amorphous silicon oxycarbide with 9% C and no H (modelled as Si42C10O64), reaction Si-O + HF → Si-F + H-O of one molecule with one Si-O bond, at one 1.68 Å bond picked for a low product, with the attacked Si bonded to 3 O and 1 C, and the leaving O to 2 Si at an angle of 125° to the bond
functional: r2SCAN+rVV10
remark: not checked against measurements; the glass is a bond-switching model
energy of the molecule beside the bond before it reacts (relative to the free gas and the empty glass): -0.44 eV

amorphous hydrogenated silicon carbide (a-SiC:H) containing 42 at.% hydrogen (Si40C44H60 model), reaction Si-C + H2 → Si-H + H-C of one molecule with one Si-C bond, at a representative 1.89 Å Si–C bond, with the attacked Si coordinated by 4 C, and the leaving C by 2 H and 2 Si at 105°, 107° and 115° to that bond
functional: r2SCAN on r2SCAN+rVV10 geometries
remark: not checked against measurements; the glass is a bond-switching model
energy of the molecule beside the bond before it reacts (relative to the free gas and the empty glass): 0.06 eV

vitreous MgAl2O4, reaction Mg-O + H2O → Mg-OH + H-O of one molecule with one Mg-O bond, at a representative 2.2 Å Mg–O bond, with the attacked Mg coordinated by 5 O, and the leaving O by 2 Al and 2 Mg at 90°, 95° and 106° to that bond
functional: PBE0-D3(BJ) on r2SCAN+rVV10 geometries
remark: not checked against measurements; a learned potential made the glass; other bonds change too; the search is unsure in glasses with a metal
energy of the molecule beside the bond before it reacts (relative to the free gas and the empty glass): 0.83 eV

porous organosilicate glass (SiCOH) with two methyl groups to three Si (modelled as Si27C18O45H54), reaction Si-O + HBr → Si-Br + H-O of one molecule with one Si-O bond, at one 1.64 Å bond picked for a low transition state, with the attacked Si bonded to 3 O and 1 C, and the leaving O to 2 Si at an angle of 133° to the bond
functional: rev-vdW-DF2 on r2SCAN+rVV10 geometries
remark: not checked against measurements; the glass is a bond-switching model
energy of the molecule beside the bond before it reacts (relative to the free gas and the empty glass): -0.39 eV